Q: What does optB86b-vdW on r2SCAN geometries give for Cr on V's site in V2N [P-31m]?
A: The magnetic moment of Cr is 0 μB.

Task: estimate the PBEsol on r2SCAN geometries result for Cr diffusing interstitially in TiAlN₂ (titanium aluminum nitride) [I4₁/amd] (alloy with an ordered atomic arrangement).
Answer: magnetic moment of Cr (at the transition state) 0 μB

Q: What does PBEsol on r2SCAN geometries give for vacancy-mediated Cr diffusion in MoC (molybdenum carbide) [P6̄m2] (replacing molybdenum, with a molybdenum-site vacancy as its partner)?
A: The magnetic moment of Cr (at the transition state) is 0 μB.

Q: What does PBEsol on r2SCAN geometries give for an added Cr atom in HfB2 [P6/mmm] (having taken the site of one B, which it pushed off)?
A: The magnetic moment of Cr is 0.95 μB.

Q: What does PBEsol on r2SCAN geometries give for the point defect Crᵢ in V₂AlC (vanadium aluminum carbide) [P6₃/mmc]?
A: The magnetic moment of Cr is 0 μB.